Calculated properties

We ran r2SCAN+rVV10 on Zr2Se(100) [Pnnm] on SrZnF4(112) [I4_1/a] and found that its shortest distance across the interface is 2.14 Å and its interface dipole is 0.82 eV.
When Cr5B3(001) [I4/mcm] on HfO2(001) [P4_2/nmc] is calculated with r2SCAN+rVV10, the shortest distance across the interface is 1.86 Å and the interface dipole is -0.33 eV.
We ran r2SCAN+rVV10 on NbRu(101) [P4/mmm] on Cu2ZnGeS4(001) [I-42m] and found that its shortest distance across the interface is 2.31 Å and its interface dipole is -0.16 eV.
We ran r2SCAN+rVV10 on VP(10-10) [P6_3/mmc] on Ba2Bi2O5(100) [P2_1/c] and found that its shortest distance across the interface is 1.68 Å and its interface dipole is 1.85 eV.
We ran r2SCAN+rVV10 on Fm-3m TbTe(100) on P63mc CdSe(10-10) and found that its shortest distance across the interface is 2.86 Å and its interface dipole is -1.21 eV.
When Fm-3m Ir(111) on I-42d CuBSe2(103) is calculated with r2SCAN+rVV10, the shortest distance across the interface is 2.07 Å and the interface dipole is 0.04 eV.
We ran r2SCAN+rVV10 on CuAl2(101) [I4/mcm] on Cu2CdSnTe4(103) [I-42m] and found that its shortest distance across the interface is 2.50 Å and its interface dipole is -0.05 eV.
When SrMg(100) [Pm-3m] on LiI(100) [Fm-3m] is calculated with r2SCAN+rVV10, the shortest distance across the interface is 3.25 Å and the interface dipole is 0.74 eV.
We ran r2SCAN+rVV10 on Ti(10-10) [P6_3/mmc] on ScBO3(10-14) [R-3c] and found that its shortest distance across the interface is 1.92 Å and its interface dipole is 0.44 eV.
We ran r2SCAN+rVV10 on CaTi2O4(001) [Cmcm] on CuInO2(01-12) [R-3m] and found that its shortest distance across the interface is 2.27 Å and its interface dipole is -1.50 eV.
We ran r2SCAN+rVV10 on NiSb(10-11) [P6_3/mmc] on SrHCl(001) [P4/nmm] and found that its shortest distance across the interface is 2.33 Å and its interface dipole is 0.66 eV.
We ran r2SCAN+rVV10 on Hf5Al3N(10-10) [P6_3/mcm] on CoCr2O4(110) [Fd-3m] and found that its shortest distance across the interface is 2.15 Å and its interface dipole is 0.52 eV.
When TmAu(111) [Pm-3m] on Ba3As2O8(0001) [R-3m] is calculated with r2SCAN+rVV10, the shortest distance across the interface is 2.25 Å and the interface dipole is 2.70 eV.
When CoPt(101) [P4/mmm] on Mg3Sb2(0001) [P-3m1] is calculated with r2SCAN+rVV10, the shortest distance across the interface is 2.60 Å and the interface dipole is 2.51 eV.
We ran r2SCAN+rVV10 on R-3c Ti2O3(0001) on F-43m GaSb(111)A and found that its shortest distance across the interface is 2.54 Å and its interface dipole is -0.36 eV.
When CuTe(001) [Pmmn] on CuInTe2(001) [I-42d] is calculated with r2SCAN+rVV10, the shortest distance across the interface is 3.62 Å and the interface dipole is -0.21 eV.